Computed values

| crystal | system | method | remark | solute binding energy at the most stable site relative to an interstitial site in bulk Au, negative if bound [eV] |
|---|---|---|---|---|
| B at the Σ11 (113)[1-10] symmetric tilt grain boundary in fcc Au | one solute atom per 0.71 nm² | PBEsol | the same calculation in r2SCAN missed its lab check | -0.55 |